Simulation summary

4H-niobium(IV) selenide in P6̄m2, Si_Se (site 4 of 4), doped with 3.12% silicon / PBEsol+DMFT / largest lasting moment of a d shell in the paramagnet 0.266 μB / largest instantaneous moment of a d shell 1.719 μB
cubic Fe₇InN₂ in Fm3̄m, Si_In, 1 out of 4 / PBEsol+DMFT / largest lasting moment of a d shell in the paramagnet 2.801 μB / largest instantaneous moment of a d shell 2.941 μB
cubic Fe₆NiPtN₂ in Fm3̄m / PBEsol+DMFT / largest lasting moment of a d shell in the paramagnet 1.904 μB / largest instantaneous moment of a d shell 2.438 μB / mass enhancement of the quasiparticles 4.278
A15 V3Pd in Pm-3n / PBEsol+DMFT / largest lasting moment of a d shell in the paramagnet 0.387 μB / largest instantaneous moment of a d shell 1.952 μB / mass enhancement of the quasiparticles 1.403
Fe₃Pt₂, film with its surfaces parallel to the (001) planes, approximately 9 Å thick, {100} in cubic notation, with manganese replacing the outermost iron / PBEsol+DMFT / largest lasting moment of a d shell in the paramagnet 3.911 μB / largest instantaneous moment of a d shell 3.999 μB
orthorhombic Zr₆FeNi in Fmmm / PBEsol+DMFT / largest lasting moment of a d shell in the paramagnet 0.533 μB / largest instantaneous moment of a d shell 1.784 μB / mass enhancement of the quasiparticles 1.227
cubic TaCo₂Al in Fm3̄m, Mn_Co, 1 out of 16 / PBEsol+DMFT / largest lasting moment of a d shell in the paramagnet 0.743 μB / largest instantaneous moment of a d shell 1.797 μB
monoclinic HfZr₂VTe₈ in P2/m, Vac_Te⁰ (site 1 of 4), 24-atom host supercell / PBEsol+DMFT / largest lasting moment of a d shell in the paramagnet 2.427 μB / largest instantaneous moment of a d shell 2.803 μB
monoclinic CsCrTe₂ in C2/m / PBEsol+DMFT / largest lasting moment of a d shell in the paramagnet 3.486 μB / largest instantaneous moment of a d shell 3.671 μB
monoclinic WVS₄ in Cm, 2D slab, 1-layer / PBEsol+DMFT / largest lasting moment of a d shell in the paramagnet 0.324 μB / largest instantaneous moment of a d shell 1.802 μB / mass enhancement of the quasiparticles 1.239
cubic Ba₂LaFeO₆ in Fm3̄m, Rb_Ba, 1 out of 8 / PBEsol+DMFT (remark: not the ground state) / largest lasting moment of a d shell in the paramagnet 2.895 μB / largest instantaneous moment of a d shell 3.158 μB
trigonal Mn₂AlO₆ in P3̄1m, (101̄0) surface, 8.1 Å slab / PBEsol+DMFT / largest lasting moment of a d shell in the paramagnet 2.831 μB / largest instantaneous moment of a d shell 3.062 μB